DFT results

tetragonal Mn$_{4}$CoAl$_{5}$ (#123) / DFT (r2SCAN) / magnetic moment per atom 0.00 μB/atom
monoclinic Sr$_{2}$CuAtO$_{6}$ (#12) / DFT (r2SCAN) / magnetic moment per atom 0.00 μB/atom
Ce(SH)2Br (P21/m) / DFT (r2SCAN) / magnetic moment per atom 0.00 μB/atom
MnIr3 (P63/mmc) / DFT (r2SCAN) / magnetic moment per atom 0.00 μB/atom
orthorhombic LiTlUTe$_{3}$ (#63) / r2SCAN+rVV10 / magnetic moment per atom 0.00 μB/atom
Ba3RhO6 (C2/m) / DFT (r2SCAN) / magnetic moment per atom 0.00 μB/atom
orthorhombic CeMn2Al10 (#63) / DFT (r2SCAN) / magnetic moment per atom 0.00 μB/atom
tetragonal K$_{4}$Ni$_{3}$F$_{10}$ (#139) / r2SCAN+U / magnetic moment per atom 0.00 μB/atom
CoNi (P-3m1) / DFT (r2SCAN) / magnetic moment per atom 1.26 μB/atom; vs experiment: Co0.5Ni0.5 (alloy, Fm-3m): saturation moment per atom 1.14 μB
Zr3V2Ga6 (Pmmn) / DFT (r2SCAN) / magnetic moment per atom 0.00 μB/atom
Na4CrNp3N8 (C2/m) / DFT (r2SCAN) / magnetic moment per atom 0.44 μB/atom
orthorhombic LiCuPtO$_{4}$ (#74) / r2SCAN+U / magnetic moment per atom 0.00 μB/atom
tetragonal Mn$_{5}$SnO$_{8}$ (#119) / r2SCAN+U / magnetic moment per atom 0.00 μB/atom
tetragonal YMn2Ga4 (#139) / DFT (r2SCAN) / magnetic moment per atom 0.00 μB/atom
tetragonal Ca$_{2}$RuO$_{4}$ (#139) / DFT (r2SCAN) / magnetic moment per atom 0.29 μB/atom
monoclinic Y$_{2}$AuSi$_{2}$ (#12) / DFT (r2SCAN) / magnetic moment per atom 0.12 μB/atom
trigonal Cs$_{3}$SrMn$_{2}$Br$_{9}$ (#164) / r2SCAN+U+rVV10 / magnetic moment per atom 0.00 μB/atom
Ta3VRu4 (Pmmm) / DFT (r2SCAN) / magnetic moment per atom 0.00 μB/atom
Ba2CaCuCr2F14 (C2/c) / r2SCAN+U / magnetic moment per atom 0.25 μB/atom
orthorhombic GdCdTiSbO$_{7}$ (#74) / DFT (r2SCAN) / magnetic moment per atom 0.00 μB/atom
hexagonal Ti$_{4}$AgC$_{3}$ (#194) / DFT (r2SCAN) / magnetic moment per atom 0.03 μB/atom
monoclinic Cs$_{2}$NpO$_{2}$Br$_{4}$ (#12) / r2SCAN+rVV10 / magnetic moment per atom 0.00 μB/atom
cubic AlV$_{4}$Te$_{8}$ (#216) / r2SCAN+rVV10 / magnetic moment per atom 0.54 μB/atom
cubic K$_{3}$MoF$_{6}$ (#225) / r2SCAN+U / magnetic moment per atom 0.30 μB/atom